DFT results

| Compound | System | Theory | Remark | E_elec(RC) rel. to isolated reactants [kJ mol⁻¹] | Electronic energy of the first saddle point (Ga–F bond formation) measured from the separated reactants [kJ mol⁻¹] |
|---|---|---|---|---|---|
| reaction of Ga(OH)2(H2O)–OGa(OH)2(H2O) (model compound for Ga2O3) with HF and the H3O⁺ ion that cleaves the Ga–O linkage in water | with 3 extra waters treated explicitly, 1 mol L⁻¹ preassembled etchant, metal first coordinates the incoming group | ωB97M-V/SMD//B3LYP-D4 | this method missed its lab check; includes the metal's uptake of water; the metal may hold too few waters; forms with a further bridge, which can be much lower, were left out | -158.2 | -132.6 |